Computed values

## TiMo8 in C2/m, (100) surface, 12.0 Å film
hybrid DFT (HSE06) results
remark: doubtful: it includes the strain energy of another functional's geometry
surface energy: 3.4 J/m²

## Ca3CuIn3Si2 in P-62m, (10-10) surface, 18.7 Å film
DFT-PBEsol results
surface energy: 1.0 J/m²

## CuAu5 in P4/mmm, (110)-oriented surface, 8.1 Å thick layer
EAM (force field) results
surface energy: 1.3 J/m²

## TiK2F5 in Immm, (100)-oriented surface, 9.9 Å thick layer
DFT-PBEsol results
surface energy: 0.5 J/m²